Within DFT-LDA, SnSi3C2Ge2 (space group P3m1, No. 156) is found to have a DOS within ~0.2 eV of EF of 0.226 states/eV per atom.